Q: What does r2SCAN shifted to the HSE06 gap + SOC give for Sr₂BiSbO₆ [P2₁/c]?
A: The refractive index in the long-wavelength limit is 2.14, the electronic contribution to the dielectric constant is 4.57, the index of refraction n for 589 nm light is 2.23, the Δn(λ → ∞) is 0.016, the Δn at 589 nm is 0.017 and the Abbe's number is 15.

Q: What does r²SCAN give for Ti2Se3 [C2/m]?
A: The net magnetic moment μ is 0.00 Bohr magnetons per atom.